{"compound": "PtNiSi2", "space_group": "Pmc21", "system": "(010) surface, 11.6 Å film", "method": "DFT (PBE)", "remark": "doubtful: it includes the strain energy of another functional's geometry", "specific surface energy [J/m^2]": 2.0}
{"compound": "NASICON-type Ti₄PbP₆O₂₄", "system": "neutral O vacancy (V(O)) (site 2 of 4), 35-atom supercell, elemental reference states", "method": "MACE-MPA-0 (machine-learned potential)", "ΔE_f [eV]": 4.6}
{"compound": "Nb₅TaN₆", "space_group": "Cm", "system": "Mo dopant on a Nb site (Mo(Nb)) (site 1 of 5), sublattice concentration 1/15", "method": "DFT (r2SCAN)", "a-axis length [angstrom]": 12.30, "lattice constant b [angstrom]": 2.960, "c-axis lattice parameter [angstrom]": 7.588, "avg. dopant–NN distance (6 neighbors) [angstrom]": 2.189, "volume change per atom [%]": -0.340}
{"compound": "Ag", "space_group": "Fm-3m", "system": "(001) surface, 10.1 Å film", "method": "MACE-MPA-0 (machine-learned potential)", "specific surface energy [J/m^2]": 0.8, "measured": "Ag (Fm-3m): mean surface energy 1.14 J/m² (crystal-vapor)"}
{"compound": "(11-20)-oriented Al₃CuNi surface", "space_group": "P3m1", "system": "thickness t = 8.1 Å", "method": "DFT-LDA", "workfunction [eV]": 4.8}
{"compound": "ordered TaAs₀.₇₅P₀.₂₅", "space_group": "C2", "method": "PET-OMat-S (machine-learned potential)", "transverse elastic wave velocity in the polycrystal [km s⁻¹]": 2.906, "Debye temperature from elastic constants [K]": 372.9}
{"compound": "rock-salt ZrN", "system": "neutral N vacancy (V(N)), in the zirconium-rich limit, using a cell of 32 atoms", "method": "DFT (r2SCAN)", "ΔE_f [eV]": -0.3}
{"compound": "MoTe₂", "system": "ultrathin sheet", "method": "PW91", "calculated largest spacing between adjacent energy levels near the Fermi level [eV]": 0.998, "calculated energy separation between the highest filled and lowest empty states [eV]": 0.998}
{"compound": "Ni₂IrCoSi₄", "space_group": "P2₁/m", "method": "WC", "DOS near E_F (about ±0.4 eV) [states/eV per atom]": 0.346}
{"compound": "Al3Ga3As4P2", "space_group": "Cm", "method": "r2SCAN+D3(BJ)", "CBM effective mass [m0]": 0.19}
{"compound": "(001)-oriented CoFeP surface", "space_group": "Pnma", "system": "thickness t = 6.5 Å", "method": "DFT (PBEsol)", "average nearest-neighbor distance [angstrom]": 2.178, "separation of the film's two opposite outermost atomic planes [angstrom]": 4.991, "separation of the closest pair of atoms [angstrom]": 2.128}
{"compound": "ordered Cd₀.₅Zn₀.₅ClBr", "space_group": "Cm", "system": "ultrathin sheet, 2 layers thick", "method": "PBE0@PBE", "calculated bandgap [eV]": 5.3}